Simulation summary

formula  symmetry  method  ⟨d⟩ from the Cd site to its 4 NNs [Å]
Cd3ZnSSe3  Pm  PBE  2.640
MgCd<sub>3</sub>S<sub>3</sub>Se  No. 6  PBE  2.594
SnCdSi<sub>2</sub>O<sub>6</sub>  No. 15  r2SCAN  2.269
SnCdO<sub>2</sub>  No. 8  PBE+D3(BJ)  2.313
Cd5S4Se  Cm  r2SCAN  2.570